Simulation summary

| Formula | Space group | System | Method | Remark | Result | expt. |
|---|---|---|---|---|---|---|
| tetragonal CsPb$_2$Cl$_5$ | - | using the CsPb$_2$Br$_5$ cell parameters | DFT (LDA) | - | electron effective mass m* 0.74 m_0 | - |
| TlNaLi$_2$Cl$_6$ | Pmm2 | under 4.5 GPa pressure | DFT-PBEsol | - | calculated E$_g$ 0.74 eV | - |
| gold monobromide | P4$_2$/ncm | (001) in-plane biaxial strain of +1.2% | PBE+D3 | - | calculated minimum vertical band gap 1.506 eV | - |
| Bi$_3$SbTe$_6$ | Pm | under biaxial strain of +3% in the (001) plane, other dimensions fixed | PBE+D3(BJ) | - | mean nearest-neighbor separation 3.101 angstrom; d$_{min}$(Bi–first shell) 3.077 angstrom; longest Bi–X distance (X = first-shell neighbor) 3.296 angstrom | - |
| tetragonal zinc difluoride | - | under +1.5% shear between [001] and [100] | PBEsol0 | - | calculated minimum vertical band gap 6.697 eV | unstrained ZnF2 (P42/mnm): band gap = 7.0 eV |
| ZnAu2Sb2 | I4/mmm | - | DFT-PBE | - | calculated E$_g$ 0.00 eV | - |
| NbWGeSi$_3$ | Cm | - | DFT-r2SCAN | - | formation energy per atom -0.29 eV/atom | - |
| Ge3Si3N8 | P-6 | - | PET-OMat-S+D3(BJ) (machine-learned potential) | - | formation energy per atom -0.73 eV/atom | - |
| PtPdNi$_2$Si$_4$ | Pm | - | SevenNet-l3i5 (machine-learned potential) | - | formation energy per atom -0.57 eV/atom | - |
| β-NaFeO2-type zinc germanium nitride | - | - | revPBE | - | calculated E$_g$ 1.93 eV | band gap = 3.2 eV |
| NbVO$_5$ | Cm | (001) in-plane biaxial strain of -1.5% | rev-vdW-DF2 | doubtful | directionally averaged hole effective mass (harmonic mean) 2.222 m_0 | - |
| LaTaN$_2$O | Fmmm | uniaxially strained by -1% along [010] | DFT-r2SCAN | doubtful | directionally averaged hole effective mass (harmonic mean) 0.317 m_0 | - |